DFT results

| Formula | Space group | Case | Method | Enthalpy of formation [eV atom⁻¹] |
|---|---|---|---|---|
| InFe2Zr2 | P4/mbm | - | MACE-MPA-0 (machine-learned potential) | -0.20 |
| Sr4SbPBr2 | P2_1/m | - | PET-OMat-S (machine-learned potential) | -1.56 |
| AmOCl | - | ultrathin sheet | PBEsol | -2.71 |
| CdZn3S3Se | R3m | - | PBEsol | -0.50 |